Calculated properties

Compound & Symmetry & System & Theory & Remark & Result \\
\hline
In₇GaSe₅S₃ & - & substitutional germanium impurity at the indium site (site 1 of 7) in a sheet, 1 in every 14 substituted & PET-OMat-S+D3(BJ) (machine-learned potential) & - & substitution energy E_sub 0.92 eV \\
A15 V₃Sn & Pm3̄n & - & BEEF-vdW & - & average DOS within approximately ±0.4 eV of the Fermi level 1.424 states/eV per atom \\
HfSeH₂ & R3̄m & sheet, number of layers: 2 & TASK & - & hole effective mass mh* harmonically averaged over directions 0.433 m_0 \\
CaZr4Zn5 & P4/mmm & (101) surface, 6.6 Å film & r2SCAN+rVV10 & - & calculated energy band gap 0.00 eV \\
Sc₃BC₃ & - & (110) film, around 12 Å in thickness, indices relative to the ordered structure's axes, outermost Sc exchanged for Zr & r²SCAN & - & average DOS within approximately ±0.2 eV of the Fermi level 0.263 states/eV per atom \\
intermetallic Ta₆InSn & Pm3̄ & - & PBEsol & - & average DOS within approximately ±0.4 eV of the Fermi level 1.128 states/eV per atom; maximum phonon frequency at Γ (simulation cell) 197.6 cm-1 \\
V₃Cr₅C₄O₄ & Cm & - & PBEsol & doubtful: the cells may be in different spin or electronic states, so their differences needn't come from the stated change & mean bond length at the Cr site for 6-fold coordination 2.088 Å \\
TiMo3Se8 & P-6m2 & - & r2SCAN+D3(BJ) & - & average DOS within approximately ±0.4 eV of the Fermi level 0.154 states/eV per atom \\
Cd₄MgS₃TeSe & Cm & - & HSE06 & - & mass per unit volume 4.690 g/cm3; mean distance to the closest neighbouring atom 2.554 Å; lattice constant a 14.15 Å; b lattice parameter 4.274 Å; length of lattice vector c 10.45 Å; β (conventional cell) 119.5 deg \\
Cu2HfS2Se & C2/m & (001) surface, 19.9 Å film & r2SCAN+rVV10 & doubtful: it includes the strain energy of another functional's geometry & E_surf 0.57 J m⁻² \\
γ-WO₃ & - & substitutional palladium impurity at the tungsten site (site 1 of 2), 1 in every 8 substituted & r²SCAN & doubtful: it includes the strain energy of another functional's geometry & substitution energy E_sub 12.14 eV \\
cesium molybdenum sulfide CsMo₃S₃ & P6₃/m & (0001)-oriented surface, 4.4 Å thick & HSE06 & - & calculated energy band gap 0.80 eV \\
Hf₂ZrSeTe₅ & P3m1 & substitutional yttrium impurity at the hafnium site (next to 3 Se and 3 Te), doped with 12.5% yttrium & r2SCAN+D3(BJ)-ATM & - & average DOS within approximately ±0.4 eV of the Fermi level 0.191 states/eV per atom \\
HfTaS₂Se₂ & C2/m & substitutional phosphorus impurity at the sulfur site, 1 in every 12 substituted & r2SCAN+D3(BJ) & - & substitution energy E_sub 1.53 eV \\
intermetallic MnFe₂Al₃ & P4/mmm & - & rev-vdW-DF2 & - & average DOS within approximately ±0.2 eV of the Fermi level 0.948 states/eV per atom; electron spin polarization in an energy window around EF -63.84 %; highest spin magnetic moment among all atomic sites 2.102 μ_B \\
Ag₂SiS₃ & Cmc2₁ & (1 0 0)-oriented surface, 17.1 Å thick & HSE06 & - & EA 3.61 eV \\